ordered In0.25Ga0.5Al0.25As [C2/m], point defect In_Ga^×, 32-atom supercell, elemental reference states / r2SCAN meta-GGA (remark: doubtful: it includes the strain energy of another functional's geometry) / ΔEf: 0.01 eV